r²SCAN predicts that the (111) face of CaS3 (P-421m, tetragonal) has a surface energy of 0.33 J/m2.
r²SCAN predicts that BaGa2O4 (P21/c, monoclinic) has a density of 5.15 g/cm³, an energy above competing phases of -10 meV/atom and a cohesive energy of 5.18 eV/atom.
r2SCAN+rVV10 predicts that Li3GdBr6 (C2, monoclinic) has a density of 4.22 g/cm³, an energy above competing phases of 16 meV/atom and a cohesive energy of 3.68 eV/atom.
r2SCAN+rVV10 gives CaIn2Se4 (Fddd, orthorhombic) a volume of 27.5 Å³/atom.
r²SCAN gives Ca9Si5 (P63/m, hexagonal) a density of 2.19 g/cm³, an energy above competing phases of 51 meV/atom and a cohesive energy of 3.51 eV/atom.
r²SCAN gives TbCuW2O8 (P-1) (remark: 4f moments left out) a net moment of 0.00 μB/atom.
r2SCANh gives Sr24Sn3SiO32 (Pm-3m) a volume of 17.0 Å³/atom.
r2SCAN+rVV10 predicts that the (100) surface of Hg4Se3S (Pmn21) (remark: perhaps lowered by a distortion) has a surface energy of 0.29 J/m2.
RPBE gives the (011) face of MnP-type RuP (remark: on (011), C nearest to Ru, O to P) a barrier to splitting gaseous CO2 in RPBE of 1.441 eV.
r2SCAN+rVV10 predicts that Sc4Ga2O (I4/mmm) has a net moment of 0.00 μB/atom.
LDA predicts that the (201) face of La2Rh2Cd (P4/mbm, tetragonal) has a surface energy of 0.99 J/m2.
r²SCAN gives the (001) face of ZrTi4C5 (I4/m, tetragonal) (remark: on (001), next to C and Ti) a barrier to splitting gaseous H2 in r2SCAN of 0.54 eV, a barrier to splitting adsorbed H2 in r2SCAN of 0.68 eV and a transition-state energy for splitting H2 in r2SCAN of 0.54 eV.